Simulation summary

CrHgO₆Pu [No. 15]; r2SCAN+U; closest Cr–O contact distance: 1.94 Å; closest Pu–O contact distance: 1.94 Å; closest Hg–O contact distance: 2.03 Å
BCV₂ [No. 63]; r2SCAN meta-GGA; shortest B–B distance: 1.77 Å; closest V–C contact distance: 1.94 Å
YCo3 [Pmmn]; r2SCAN meta-GGA; shortest Co–Co distance: 2.33 Å; closest Y–Co contact distance: 2.83 Å
L21 AlCo₂Zr; r2SCAN meta-GGA; closest Co–Al contact distance: 2.63 Å; closest Co–Zr contact distance: 2.63 Å
DyS₂Tl [No. 166]; r2SCAN+rVV10; closest Dy–S contact distance: 2.74 Å; closest Tl–S contact distance: 3.21 Å
Ga₄Ru₄Y₃ [No. 217]; r2SCAN meta-GGA; closest Ru–Ga contact distance: 2.37 Å; closest Y–Ga contact distance: 3.10 Å
AgIn₅Y₃ [No. 189]; r2SCAN meta-GGA; closest Ag–In contact distance: 2.91 Å; shortest In–In distance: 2.91 Å; closest Y–Ag contact distance: 3.08 Å
C₁₀H₈F₃LiN₄O [No. 2]; r2SCAN+rVV10; closest C–H contact distance: 1.09 Å; closest C–N contact distance: 1.15 Å; closest C–F contact distance: 1.34 Å; closest C–O contact distance: 1.44 Å; closest Li–O contact distance: 1.94 Å
potassium thiocyanate [No. 57]; r2SCAN meta-GGA; closest C–N contact distance: 1.18 Å; closest C–S contact distance: 1.63 Å; closest K–N contact distance: 2.96 Å
C₃Ga₃Hf₂Mn₄ [No. 15]; r2SCAN meta-GGA; closest Mn–C contact distance: 2.00 Å; closest Hf–C contact distance: 2.24 Å; shortest Ga–Ga distance: 2.61 Å
TiNb3Ge2C2 [P3m1]; r2SCAN meta-GGA; closest Ti–C contact distance: 2.15 Å; closest Nb–C contact distance: 2.19 Å; closest Ti–Ge contact distance: 2.71 Å; closest Nb–Ge contact distance: 2.72 Å
C15H13N3O5 [P-1]; r2SCAN+rVV10; shortest C–C distance: 1.38 Å
Br₆CeLiNa [No. 163]; r2SCAN+rVV10; closest Li–Br contact distance: 2.73 Å; closest Ce–Br contact distance: 2.78 Å; closest Na–Br contact distance: 2.94 Å
Rh₂SrZn₅ [No. 71]; r2SCAN meta-GGA; closest Rh–Zn contact distance: 2.42 Å; closest Sr–Rh contact distance: 3.29 Å
Br₆K₂Pa [No. 14]; r2SCAN+rVV10; closest Pa–Br contact distance: 2.79 Å; closest K–Br contact distance: 3.28 Å
Y2ZnIn [P4/mmm]; r2SCAN meta-GGA; closest Y–Zn contact distance: 3.09 Å; closest Y–In contact distance: 3.25 Å
antiperovskite Mn₃NRh [No. 221]; r2SCAN meta-GGA; closest Mn–N contact distance: 1.96 Å; closest Mn–Rh contact distance: 2.78 Å
Ag₄Al₃La₂Zn [No. 115]; r2SCAN meta-GGA; closest Ag–Al contact distance: 2.55 Å; closest Ag–Zn contact distance: 2.62 Å; closest La–Al contact distance: 3.43 Å
Ga₃SrZn₄ [No. 123]; r2SCAN meta-GGA; shortest Ga–Ga distance: 2.51 Å; closest Zn–Ga contact distance: 2.57 Å; closest Sr–Ga contact distance: 3.31 Å
As₂Br₆Cl₃Rb₃ [No. 164]; r2SCAN+rVV10; closest As–Br contact distance: 2.49 Å; closest As–Cl contact distance: 2.69 Å; closest Rb–Cl contact distance: 3.51 Å
Ag₂Au₂Ga [No. 63]; r2SCAN meta-GGA; closest Au–Ga contact distance: 2.56 Å; closest Ag–Ga contact distance: 2.67 Å; shortest Ag–Ag distance: 2.82 Å
Cu₄HfMg [No. 216]; r2SCAN meta-GGA; shortest Cu–Cu distance: 2.46 Å; closest Hf–Cu contact distance: 2.89 Å; closest Mg–Cu contact distance: 2.89 Å
Al₄IrPtY₂ [No. 38]; r2SCAN meta-GGA; closest Ir–Al contact distance: 2.54 Å; closest Pt–Al contact distance: 2.55 Å; closest Y–Ir contact distance: 2.88 Å; closest Y–Pt contact distance: 2.90 Å
Au₃Ba₂CaSn₄ [No. 115]; r2SCAN meta-GGA; closest Au–Sn contact distance: 2.74 Å; closest Ca–Sn contact distance: 3.05 Å; closest Ba–Sn contact distance: 3.65 Å
Cu₂Ti [No. 191]; r2SCAN meta-GGA; shortest Cu–Cu distance: 2.44 Å; shortest Ti–Ti distance: 2.53 Å
W₃Zr₄ [No. 191]; r2SCAN meta-GGA; shortest W–W distance: 2.65 Å; shortest Zr–Zr distance: 2.66 Å
Li5US5 [C2/m]; r2SCAN meta-GGA; closest Li–S contact distance: 2.43 Å; closest U–S contact distance: 2.58 Å
Cs3Ag2Br7 [I4/mmm]; r2SCAN+rVV10; closest Ag–Br contact distance: 2.67 Å; closest Cs–Br contact distance: 3.58 Å
BeO₄Rb₂Si [No. 70]; r2SCAN meta-GGA; closest Si–O contact distance: 1.64 Å; closest Be–O contact distance: 1.65 Å; closest Rb–O contact distance: 2.99 Å
Br₆Ca₂Mg [No. 12]; r2SCAN+rVV10; closest Mg–Br contact distance: 2.67 Å; closest Ca–Br contact distance: 2.87 Å
Ru₂Si₃Y₃ [No. 63]; r2SCAN meta-GGA; closest Ru–Si contact distance: 2.38 Å; closest Y–Si contact distance: 2.89 Å
F₈Fe₄Li₂O₃ [No. 2]; r2SCAN+U; closest Fe–O contact distance: 1.78 Å; closest Li–F contact distance: 1.84 Å; closest Fe–F contact distance: 1.86 Å